DFT results

Within r2SCAN+SOC, orthorhombic intermetallic Rh₃Pt₅ (No. 65) is found to have a magnetic anisotropy constant K of 2.09 MJ/m³, a magnetic anisotropy energy (MAE) of 0.51 meV per magnetic atom, an anisotropy field of 12 T, a hardness parameter κ of 3.84, a theoretical maximum energy product of 35 kJ/m³ and a spin-only saturation magnetization μ₀M_s of 0.42 T.
Within r2SCAN+SOC, tetragonal BaFe₄O₁₂Sb₂ (No. 87) is found to have a Fe orbital moment for magnetization along the c axis of 0.016 μB and an orbital moment of Fe for a-axis magnetisation of 0.015 μB.
Within r2SCAN+D4, rock-salt lithium iodide is found to have a zone-centre transverse optical phonon frequency of 134 cm⁻¹. Experiment gives it a zone-centre TO phonon of 144 cm⁻¹ (NaCl structure).
Within r2SCAN+SOC, V3Fe (P4/mmm) is found to have a Fe orbital moment for magnetization along the c axis of 0.036 μB and an orbital moment of Fe for a-axis magnetisation of 0.035 μB.
Within DFT (r2SCAN), Y3IrC4 (C2/m) is found to have a principal EFG component Vzz at the Ir site of -49.2 ×10²¹ V/m², an asymmetry parameter of the electric field gradient at Ir of 0.23, a size of the Ir NMR quadrupolar coupling CQ of 970 MHz and a maximum iridium nuclear quadrupole resonance (NQR) frequency of 489 MHz.
Sc2FePtC (P4/mmm) was studied in r2SCAN+SOC, where its Fe orbital moment for magnetization along the c axis equals 0.018 μB, its orbital moment of Fe for a-axis magnetisation equals 0.011 μB and its orbital moment of Pt for a-axis magnetisation equals 0.022 μB.
Within DFT (r2SCAN), tetragonal intermetallic MgHf₂Au₂ (No. 127) is found to have a size of the Hf NMR quadrupolar coupling CQ of 1435 MHz, a maximum hafnium nuclear quadrupole resonance (NQR) frequency of 302 MHz, a principal EFG component Vzz at the Au site of 15.8 ×10²¹ V/m², an asymmetry parameter of the electric field gradient at Au of 0.65, a size of the Au NMR quadrupolar coupling CQ of 209 MHz and a maximum gold nuclear quadrupole resonance (NQR) frequency of 112 MHz.
Within HSE06+SOC, trigonal Ca₃Cu₂Zn₂As₄ (calcium copper zinc arsenide) (No. 164) is found to have an intrinsic Seebeck coefficient along the c axis at room temperature of 219 μV/K.
Within r2SCAN with HSE06 band edges, Nb on Ti's site in Ag2Ti4O9 (C2/m) (site 4i at 0.39 0 0.14, in equilibrium with the phases into which the crystal would decompose) (remark: further charges may be stable) is found to have a ΔHf (EF = E_VBM + Eg/2) of 0.69 eV.
The 193Ir Mössbauer resonance in monoclinic intermetallic VRu₃Ir (No. 11) was studied in DFT (r2SCAN), where its Ir quadrupole splitting equals 0.70 mm/s, its principal EFG component Vzz at the Ir site equals 4.29 ×10²¹ V/m² and its asymmetry parameter of the electric field gradient at Ir equals 0.58.
TiPt2Au (Pmmn) was studied in DFT (r2SCAN), where its principal EFG component Vzz at the Au site equals 15.3 ×10²¹ V/m², its asymmetry parameter of the electric field gradient at Au equals 0.31, its size of the Au NMR quadrupolar coupling CQ equals 202 MHz and its maximum gold nuclear quadrupole resonance (NQR) frequency equals 102 MHz.
Within DFT (r2SCAN), orthorhombic AsIrS (No. 31) is found to have a principal EFG component Vzz at the Ir site of 6.48 ×10²¹ V/m², an asymmetry parameter of the electric field gradient at Ir of 0.31, a size of the Ir NMR quadrupolar coupling CQ of 128 MHz and a maximum iridium nuclear quadrupole resonance (NQR) frequency of 64.9 MHz.
orthorhombic Mg₂MnO₃ (magnesium manganese oxide) (No. 71) was studied in DFT (r2SCAN), where its Neel temperature equals 102 K, its TMF equals 243 K, its Weiss temperature θW equals -242 K, its total magnon bandwidth W_mag equals 26 meV and its speed of the fastest magnons equals 12 km/s.
Within HSE06+SOC, holes in the valence band of tetragonal Ag₃AsSe₄ (No. 121) is found to have a thermoelectric power at 600 K and a carrier density of 1e+18 cm⁻³ of 608 μV/K, a thermoelectric power at 600 K and a carrier density of 1e+19 cm⁻³ of 454 μV/K, a thermoelectric power at 600 K and a carrier density of 1e+20 cm⁻³ of 267 μV/K and a thermoelectric power at 600 K and a carrier density of 1e+21 cm⁻³ of 129 μV/K.
Within r2SCAN with HSE06 band edges, a substitutional Mn impurity at the Ga site in orthorhombic Ca₅Ga₆O₁₄ (calcium gallium oxide) (No. 36) (Wyckoff site 8b, x = 0.14, y = 0.15, z = 0.74, growth conditions minimizing the defect formation energy) is found to have a defect formation energy at the valence band maximum (q = 0) of 1.05 eV.
Within DFT (r2SCAN), the 193Ir Mössbauer resonance in hexagonal intermetallic Ti₃Ir₂Ga₃ (No. 189) is found to have an Ir quadrupole splitting of 1.52 mm/s, a principal EFG component Vzz at the Ir site of 9.87 ×10²¹ V/m² and an asymmetry parameter of the electric field gradient at Ir of 0.00.
A substitutional Sn impurity at the Bi site in tetragonal scheelite BVO (No. 88) (growth conditions giving the lowest defect formation energy) was studied in r2SCAN with HSE06 band edges, where its defect formation energy at the valence band maximum (q = +1) equals -0.72 eV, its defect formation energy at the valence band maximum (q = 0) equals 1.63 eV and its defect formation energy at the valence band maximum (q = -1) equals 3.45 eV.
o-diphosphorus pentoxide (absolute temperature 600 K) was studied in DFT (r2SCAN), where its lattice thermal conductivity κL in the a direction equals 3.8 W/(m·K), its b-axis lattice thermal conductivity equals 2.8 W/(m·K) and its κL,c equals 1.9 W/(m·K).
Within r2SCAN+rVV10, orthorhombic C₁₅H₁₁NS (No. 36) is found to have a mean atoms-in-molecules (AIM) charge on H of 0.05 e.
Within r2SCAN+rVV10 with HSE06 band edges, an orthorhombic HfSi₂(010)/rhombohedral GeTe(112̄0) stack (remark: this method failed a lab check: a barrier's change between two metals on one substrate) is found to have a ΦBp of 0.06 eV.
Within r2SCAN+SOC, cubic intermetallic NbCoIrZn (No. 216) is found to have a magnetic anisotropy constant K of -0.45 MJ/m³ and a magnetic anisotropy energy (MAE) of -0.16 meV per magnetic atom.
orthorhombic intermetallic IrCu₅Al₆ (No. 71) was studied in DFT (r2SCAN), where its principal EFG component Vzz at the Ir site equals -4.61 ×10²¹ V/m², its asymmetry parameter of the electric field gradient at Ir equals 0.68, its size of the Ir NMR quadrupolar coupling CQ equals 91.0 MHz and its maximum iridium nuclear quadrupole resonance (NQR) frequency equals 48.8 MHz.
Within r2SCAN with HSE06 band edges, a substitutional Pt impurity at the Ge site in zinc-blende GeSi is found to have an unpaired electron number in the q = +2 state of 0.00.
Within r2SCAN+SOC, tetragonal Sc₂Rh₅GaB₂ (scandium rhodium gallium boride) (No. 127) (remark: The undoped crystal's own electrons and holes change the coefficient by 10 μV/K or more up to 10²¹ per cm³ at 300 K, up to 10²¹ at 600 K and up to 10²¹ at 900 K, and the second set's often at heavier doping and lower temperature too. Those values hang on the overlap, and on giving electrons and holes the same relaxation time. r2SCAN can close a real gap) is found to have a S (undoped, τ ∝ 1/DOS, 300 K) of -3 μV/K, a S (undoped, τ ∝ 1/DOS, 600 K) of -6 μV/K and a S (undoped, τ ∝ 1/DOS, 900 K) of -7 μV/K.